First-principles data

Crystal, Space group, Case, Method, Remark, Result
alpha-Al2O3, R-3c, "Ru on Al's site, net spin 1 μB at charge -2 and 2 μB at charge -3, in a metastable form at charge -2", HSE, one charge is never the lowest (negative U), transition level ε(2-/3-) measured from the VBM 7.28 eV; transition level ε(2-/3-) measured down from the CBM 0.84 eV
stepped Ir(211) with one Ir atom at a depth of 2.2 Å replaced by B, -, boron relaxes away from the ideal site, r²SCAN+rVV10 on rescaled rev-vdW-DF2 geometries, "the same calculation in rev-vdW-DF2 missed its lab check on pure metals; metastable, as the impurity lies over 1 eV lower away from the site", "substitutional incorporation energy (B source: gaseous BH3 minus 3/2 H2, Ir sink: crystalline Ir) -0.09 eV; energy of segregation from the corresponding site 4.6 Å deep to this site (negative if favorable) -0.72 eV"
diamond cubic Si, Fd-3m, "Ga–vacancy pair (V_Si–Ga_Si), charge -1, spin 1, about C3v symmetry, nucleus: Si with 4 Si at 2.36 to 2.37 Å, 3.97 Å from the atom with the most spin, mean of 6 alike", r²SCAN on HSE06 geometries, -, site spin magnetisation (Voronoi-cell integration) 0.032 electrons
gaseous MoEtCl5, -, -, PBE0-D3(BJ), -, dipole moment μ 3.18 D; HOMO energy level -7.84 eV; theoretical HOMO-LUMO energy gap 2.83 eV; zero-point correction 189.7 kJ/mol; S° at T = 298 K 467 J/(mol K); strongest IR band position (harmonic) 402 cm^-1
Cl-covered RuAl(100) surface with Al termination (atomic Cl adlayer), -, periodic surface cell of 1.07 square nanometres, rev-vdW-DF2, -, work function at a coverage of 7.4 per nm² 6.15 eV; average net Bader charge on each adsorbate at 7.4 nm^-2 -0.80 e; work function at a coverage of 9.3 per nm² 6.25 eV; average net Bader charge on each adsorbate at 9.3 nm^-2 -0.79 e; work function at a coverage of 10.2 per nm² 6.14 eV; average net Bader charge on each adsorbate at 10.2 nm^-2 -0.79 e
Al2SiO5 (amorphous), -, "reaction Si-O + H2O → Si-OH + H-O of one molecule with one Si-O bond, at one 1.61 Å bond of the attacked SiO4 unit, selected for low transition-state energy, the leaving O bridging 1 Si and 1 Al at an angle of 122°", r²SCAN on r²SCAN+rVV10 geometries, not checked against measurements; a learned potential made the glass; other bonds change too; the search is unsure in glasses with a metal, energy of the pre-reaction complex relative to the gas-phase molecule and the bare glass -0.52 eV
cyclic C(CHC)CCCHCHCH adsorbed on the Ru(10-11) surface, -, -, rev-vdW-DF2, -, "d_min(C–Ru), adsorbate C to surface Ru 1.96 angstrom; longest C–C bond in the adsorbed species 1.47 angstrom"
Cd segregated at the Σ7 (321)[-111] symmetric tilt grain boundary in fcc Al, -, 1.19 nm² per solute atom, GGA-PBEsol, the same calculation in r2SCAN missed its lab check, "minimum segregation energy over all sites, relative to a substitutional site in bulk Al (negative if bound) -0.32 eV"
SiH2(NMe2)2 adsorbed on α-quartz SiO2(0001) with 9.7 geminal silanols per nm², -, "adsorbed as the whole molecule, 0.70 per square nanometre", ωB97M-V//r²SCAN+rVV10, the same calculation in r2SCAN+rVV10 missed its lab check, "electronic adsorption energy ΔE_ads, exothermic negative -0.60 eV"
beta-Si3N4, -, "C–C defect pair (C_Si–C_N), -3 charge state, on the nitrogen site with 3 silicon neighbors between 1.73 and 1.74 Å", r²SCAN, such values missed their lab check, "initial-state N 1s BE shift vs. pristine bulk (one atom, 3.5 Å from defect center) -1.13 eV; initial-state N 1s BE shift vs. pristine bulk (one atom, 3.7 Å from defect center) -1.08 eV; initial-state N 1s BE shift vs. pristine bulk (one atom, 4.4 Å from defect center) -2.14 eV"
gaseous Ti(SiH3)4, -, name: tetrakis(silyl)titanium, B2GP-PLYP-D3(BJ)//ωB97X-D3(BJ), not checked against measurements; spin-contaminated, VIE 9.31 eV
amorphous In-Zn oxide (In:Zn = 1:2), -, "In atom (neighbours O at 2.07, 2.12, 2.17 and 2.17 Å; nearest metal Zn at 3.09 Å; 1.96 Å from the defect) at an O vacancy (charge +1; the missing O was bonded to 4 In; nearest metals In at 1.9 Å, In at 2.0 Å, In at 2.5 Å, Zn at 2.9 Å and In at 3.0 Å)", LAK on r²SCAN geometries, a learned potential made the glass; it may ionize in a larger cell; this form is never the stable one in HSE06, s-projected atomic spin population (PAW sphere) 0.022 electrons; p contribution to the atom's net spin in its projector augmented-wave (PAW) sphere 0.018 electrons; l = 2 spin population in the atom's PAW augmentation sphere 0.009 electrons
vapor-phase abstraction reaction of BBr3 with hydrogen atoms producing BBr2 and HBr, -, -, ωB97X-D3(BJ), -, B–Br interatomic distance for the bond that reacts in the first reactant 1.89 angstrom; Mayer bond index for the B-Br bond that reacts in the first reactant 1.38; Hirshfeld charge of B in the first reactant 0.09 e
the second transition state in the aqueous cleavage of the Ge-O bond of GeF3-OSiH3 (a cluster model of SiGe's oxide) by HF, -, "3 further explicit waters, etchant at 1 mol/L, associative path; at this point: Ge-F forms and H transfer", ωB97M-V/SMD//B3LYP-D4, -, Ge(central)–O(leaving) Wiberg index 0.74; IAO charge on the central Ge atom 1.90 e; partial charge on the leaving oxygen from intrinsic atomic orbital analysis -0.97 e
"zinc- and hafnium-codoped wurtzite GaN, with 16.7% and 16.7% of cation sites occupied, respectively", -, "(0001) film, biaxial strain ε = +2%, one quasi-random cation arrangement in a Ga32Zn8Hf8N48 cell", r²SCAN+rVV10, not checked against measurements, cell length a 3.324 angstrom; c-axis lattice parameter 5.122 angstrom
MFM capacitor of tetragonal (P4mm) BaTiO3 (001) with its Ni-terminated NiAl(001) top and bottom electrodes shorted, -, "16 cation planes thick, ending in TiO2 below and BaO above, CsCl-type NiAl strained to fit the film, abrupt single-domain model, polarized toward the top interface, planes counted from the interface that the polarization points away from", r²SCAN+rVV10, not checked against measurements, "layer-projected DOS at the Fermi energy, cation layer 1 0.23 per eV per cation; layer-projected DOS at the Fermi energy, cation layer 2 0.0053 per eV per cation; layer-projected DOS at the Fermi energy, cation layer 3 0.015 per eV per cation; layer-projected DOS at the Fermi energy, cation layer 4 0.00022 per eV per cation; layer-projected DOS at the Fermi energy, cation layer 5 0.00088 per eV per cation; layer-projected DOS at the Fermi energy, cation layer 6 9.7e-06 per eV per cation"
decomposition of SiCl4* into SiCl3* and Cl* over Ni/Si-terminated NiSi(010) (lattice constants ordered b < a < c), -, -, harmonic transition-state theory on RPBE//rev-vdW-DF2, -, "log10 k_b (s⁻¹ per site, unit coverages) at 300 °C -2.0; log10 of the reactive uptake coefficient per gas-surface collision at T = 300 °C -13.4"
isolated neutral O–Fe diatomic system, -, "state: lowest found, energy reference: free atoms", scalar-relativistic Hartree-Fock, not checked against measurements, V(r = 0.9 Å) 41.18 eV; V(r = 1 Å) 25.67 eV; V(r = 1.1 Å) 15.05 eV; V(r = 1.2 Å) 8.386 eV; V(r = 1.3 Å) 4.355 eV; V(r = 1.4 Å) 1.883 eV
a single Ru adatom on Mo(110) with Ag in a quarter of its top layer, -, -, RPBE, "the same calculation in r2SCAN+rVV10 missed its lab check on metal adatoms; the adatom is metastable, as it's lower once it enters or rearranges the surface; the added element's arrangement is assumed", "adatom adsorption energy, E_ads = E(slab+atom) − E(slab) − E(atom) -5.706 eV"
SiHF2/Rh(111) adsorption system, -, -, rev-vdW-DF2, this method missed its lab check, E_f [HF(g)/SiH4(g)/H2(g) reference] -3.56 eV
gaseous B(GeH3)Cl2, -, name: dichloro(germyl)borane, ωB97X-D3(BJ), -, net Hirshfeld charge on the B atom 0.08 e; Hirshfeld charge on the germyl ligand 0.03 e; partial charge per Cl atom (Hirshfeld) -0.05 e
amorphous In-Ga-Zn-O (In:Ga:Zn = 3:1:2), -, "O atom (bonded to 2 In and 2 Zn; 3.90 Å from the defect) at an O vacancy (charge 0; the missing O was bonded to 1 In and 3 Zn; nearest metals In at 1.7 Å, Zn at 2.0 Å, Zn at 2.3 Å, Zn at 2.5 Å and Zn at 3.4 Å)", r²SCAN, such values missed their lab check; a learned potential made the glass; it may ionize in a larger cell, ¹⁷O quadrupole coupling C_Q (eQV_zz/h) 3.08 MHz; quadrupolar asymmetry 0.81
the reaction W(CH3)2* → W(CH3)* + CH3* on W(110), -, -, optB88-vdW//rev-vdW-DF2, the same calculation in rev-vdW-DF2 missed its lab check, activation barrier relative to the adsorbed reactant 0.71 eV
loss of F⁻ from NbFCl on gas-phase electron attachment to leave neutral NbCl, -, -, PBE0-D3(BJ)//ωB97X-D3(BJ), not checked against measurements, thermochemical threshold at 0 K 3.06 eV
a-SiCN:H with 39 at.% H (modeled as Si36N22C28H54), -, "reaction Si-H + H2S → Si-SH + H2 of one molecule with one Si-H bond, at one 1.49 Å Si–H bond selected for a low transition-state energy, attacked Si coordinated by 1 H, 2 N and 1 C, leaving H by 1 Si", transition-state theory on r²SCAN+rVV10, not checked against measurements; the glass is a bond-switching model; other bonds change too; no tunnelling or back reaction, "log₁₀(k_0/s⁻¹) at 900 °C, with the zero-point term absorbed into the prefactor k_0 11.9"
O-vacancy defect near the interface of an amorphous HfO2 film on amorphous SiO2, -, "5.4 Å into the amorphous SiO2 from interface 1, total charge 0, reaction: Si-Si + H2 → Si-H + H-Si", r²SCAN, one path at one site in one model; the products have a lower arrangement; only H's modes are counted; not checked against measurements, "zero-point energy contribution to the forward reaction barrier for hydrogen (¹H) 0.093 eV; zero-point correction to the forward migration or reaction barrier for ²H 0.066 eV; zero-point contribution to the barrier of the back reaction with hydrogen -0.111 eV; ΔE_ZPE,rev (D) -0.079 eV; change in reaction energy due to zero-point energy, for hydrogen 0.204 eV; ZPE correction to the reaction energy (D) 0.144 eV"
the reaction Si2H6* → SiH3SiH2* + H* on Si-terminated hexagonal MoSi2(10-11), -, -, RPBE//rev-vdW-DF2, "the saddle is mainly another motion than the bond's breaking; the reactant is unbound in this method, so this means little", activation barrier relative to the adsorbed reactant 0.40 eV
ZrF4(100) in the β phase, -, "reaction Zr* + 4 F* + Zn(C2H5)2(g) → Zr vacancy + ZrF3(C2H5)(g) + ZnF(C2H5)(g) at a top Zr atom (originally bonded to 6 F), in-plane supercell area: 1.54 nm2", HSE06-D3(BJ)//r²SCAN+rVV10, r2SCAN+rVV10 missed its lab check on which materials etch, overall reaction energy per atom removed 4.21 eV
"magnesium- and hafnium-codoped wurtzite Al0.67Sc0.33N, with 2.08% and 2.08% of cation sites occupied, respectively", -, "fully relaxed Al30Sc16HfMgN48 supercell, one special quasi-random structure", HSE, -, "κ_⊥ (static, perpendicular to c, fixed strain) 9.31; c-axis static dielectric constant, strain-clamped 13.22"
a-In-Zn-O (cation ratio In:Zn = 1:3), -, "O atom (bonded to 2 In and 1 Zn; 3.92 Å from the defect) at an O vacancy (charge +2; the missing O was bonded to 1 In and 3 Zn; nearest metals Zn at 1.7 Å, In at 2.0 Å, Zn at 2.6 Å, Zn at 3.1 Å and Zn at 3.2 Å)", LAK on r²SCAN geometries, such values missed their lab check; a learned potential made the glass, ¹⁷O quadrupole coupling C_Q (eQV_zz/h) 3.54 MHz
amorphous InGaZnO4, -, "O atom (bonded to 1 In, 1 Ga and 1 Zn; to 1 In, 1 Ga and 2 Zn without the defect; 3.37 Å from the defect) at interstitial H (charge -1; as a hydroxyl; nearest metals Zn at 2.3 Å, Zn at 2.5 Å, Ga at 2.6 Å, Zn at 2.6 Å and Ga at 2.7 Å)", HSE06 on r²SCAN geometries, "such values missed their lab check; a learned potential made the glass; metals trap two of the electrons, and in HSE06 such forms are almost never as stable as charge +1", ¹⁷O quadrupole coupling C_Q (eQV_zz/h) 5.19 MHz
amorphous TiO2 with 4.1×10¹⁴ OH/cm², -, "reaction Ru(tmm)(CO)3 → Ru(tmm)(CO)2* + CO (Ru(tmm)(CO)3 = tricarbonyl(trimethylenemethane)ruthenium) at a full inhibitor layer of butylphosphonic acid (bound by BuPO3H2 + OH* → PC4H10O3* + H2O; 3.4 per nm²), 1.46 nm² supercell, gas pressure 10 Pa", transition-state theory on r²SCAN+rVV10, not checked against measurements; one patch of a glass that a learned potential made; with estimated vibrations, "log₁₀ of the Arrhenius prefactor for the surface reaction starting from the adsorbed state, in s⁻¹, at 250 °C 12.7; log10 k_fwd (k_fwd in s⁻¹, adsorbed reactant) at 250 °C -11.2"